Simulation summary

| formula | space group | system | functional | remark | result |
|---|---|---|---|---|---|
| CoSi2 (cobalt disilicide) | #225 | free-standing (111) nanofilm (thickness 3.07 nm), 30 atomic layers, both faces Si-terminated and cut 0.77 Å above the next Co layer | r2SCAN | this method missed its lab check on elements' work functions | Φ 5.23 eV |
| initially clean Ru(0001) after adsorption of 5.3 S atoms per nm² | - | 0.76 nm² cell | r2SCAN+rVV10 | this method missed its lab check on level shifts | electron work function 5.47 eV; shift in work function (ΔΦ) caused by the surface modification 0.39 eV |
| initially clean Pt(111) after adsorption of 7.5 Br atoms per nm² | - | 0.80 nm² cell | RPBE//r2SCAN+rVV10 | a rebuilt layer, which a real surface needn't reach; r2SCAN+rVV10 missed its lab check on level shifts; r2SCAN+rVV10's magnetism here may be an artefact | electron work function 5.23 eV; shift in work function (ΔΦ) caused by the surface modification -0.27 eV |
| adsorbed layer of NH2 on Al-terminated Al3Ta(110) | - | 1.4 nm² cell | rev-vdW-DF2 | - | work function at an adsorbate density of 0.7 nm⁻² 3.76 eV; Δq_Bader per adsorbate (mean, negative for electron gain) at 0.7 nm⁻² -0.89 e; work function at an adsorbate density of 2.9 nm⁻² 3.08 eV; Δq_Bader per adsorbate (mean, negative for electron gain) at 2.9 nm⁻² -0.91 e; work function at an adsorbate density of 4.3 nm⁻² 2.76 eV; Δq_Bader per adsorbate (mean, negative for electron gain) at 4.3 nm⁻² -0.93 e |